Simulation summary

YGaV₂O₈ (I-4) / DFT-PBEsol / directional harmonic mean hole mass ⟨1/mh*⟩⁻¹ 1.740 m₀
RbScGeBr₆ (P312) / mBEEF / directional harmonic mean hole mass ⟨1/mh*⟩⁻¹ 4.136 m₀
Cs₂HgSe (Fm-3m) / DFT-PBEsol / directional harmonic mean hole mass ⟨1/mh*⟩⁻¹ 0.872 m₀ / G_VRH 8.30 GPa / E_VRH 21.31 GPa / C11 22.24 GPa / C12 13.57 GPa
CaTl₂SiSe₄ (I-42m) / DFT-PBEsol / directional harmonic mean hole mass ⟨1/mh*⟩⁻¹ 0.464 m₀ / C11 45.34 GPa / C12 14.00 GPa / C13 20.44 GPa / C33 69.00 GPa
ordered Cd₀.₂₅Zn₀.₇₅S₀.₇₅Te₀.₂₅ (P3m1) / BEEF-vdW (remark: doubtful: the gap is so narrow that the bands may be inverted) / directional harmonic mean hole mass ⟨1/mh*⟩⁻¹ 0.231 m₀
ordered Na₀.₂₅Li₀.₇₅Cl₀.₇₅Br₀.₂₅ (Pm-3m) / LDA (VWN) / directional harmonic mean hole mass ⟨1/mh*⟩⁻¹ 1.073 m₀
ordered Cs₀.₂₅Na₀.₂₅K₀.₅I (P2/m) / DFT (r2SCAN) / directional harmonic mean hole mass ⟨1/mh*⟩⁻¹ 1.132 m₀
YAgSe2 (P-3m1) / DFT-PBEsol / directional harmonic mean hole mass ⟨1/mh*⟩⁻¹ 0.281 m₀ / G_VRH 22.18 GPa / E_VRH 60.00 GPa / C11 106.4 GPa / C12 48.12 GPa
CdZn₅STe₄Se (Cm) / DFT (r2SCAN) / directional harmonic mean hole mass ⟨1/mh*⟩⁻¹ 0.313 m₀ / maximum phonon frequency at Γ (simulation cell) 292.9 1/cm / ΔH_mix relative to CdZn₅SSe₅ (Cm) and CdZn₅STe₅ (Cm) 11.95 meV atom⁻¹
Hf2PtNiGe2 (R3m) / DFT-PBEsol / directional harmonic mean hole mass ⟨1/mh*⟩⁻¹ 0.569 m₀ / G_VRH 73.54 GPa / E_VRH 191.1 GPa / C11 258.4 GPa / C12 113.3 GPa
KLiZrF₆ (P312) / SCAN+rVV10 (remark: doubtful) / directional harmonic mean hole mass ⟨1/mh*⟩⁻¹ 6.642 m₀
LiZn₂AlO₄ (I-42m) / TASK / directional harmonic mean hole mass ⟨1/mh*⟩⁻¹ 1.228 m₀
ordered Rb₀.₅Na₀.₅LiSe (P4mm) / PBEsol+SOC (remark: doubtful) / directional harmonic mean hole mass ⟨1/mh*⟩⁻¹ 0.870 m₀
ordered Al₀.₆Ga₀.₄As (R3m) / DFT (r2SCAN) / directional harmonic mean hole mass ⟨1/mh*⟩⁻¹ 0.198 m₀ / G_VRH 45.93 GPa / E_VRH 114.3 GPa / C11 144.2 GPa / C12 44.29 GPa
AgScSO₅ (C2/c) / DFT (r2SCAN) / directional harmonic mean hole mass ⟨1/mh*⟩⁻¹ 3.054 m₀
AgAlSeTe (I2₁2₁2₁) / DFT (r2SCAN) / directional harmonic mean hole mass ⟨1/mh*⟩⁻¹ 0.481 m₀